{"formula": "a single Mo adatom on Ru(0001) with Ag in a quarter of its top layer", "xc": "transition-state theory on PBEsol", "remark": "not checked against measurements; the added element's arrangement is assumed", "k_hop per path along the easiest direction (T = 25 °C) [s⁻¹]": 1.8e-25, "k_hop per path along the easiest direction (T = 100 °C) [s⁻¹]": 5.6e-18, "k_hop per path along the easiest direction (T = 250 °C) [s⁻¹]": 1.9e-09, "k_hop per path along the easiest direction (T = 400 °C) [s⁻¹]": 0.00010}
{"formula": "Ru/Zn(2 ML)/Cu(111) (single adatom, pseudomorphic film)", "xc": "transition-state theory on RPBE with r²SCAN+rVV10's prefactor", "remark": "not checked against measurements; the adatom is metastable, as it's lower once it enters or rearranges the surface; functionals disagree on its spin; the added element's arrangement is assumed", "k_hop per path along the easiest direction (T = 25 °C) [s⁻¹]": 0.0088, "k_hop per path along the easiest direction (T = 100 °C) [s⁻¹]": 7.9, "k_hop per path along the easiest direction (T = 250 °C) [s⁻¹]": 19000, "k_hop per path along the easiest direction (T = 400 °C) [s⁻¹]": 1.4e+06}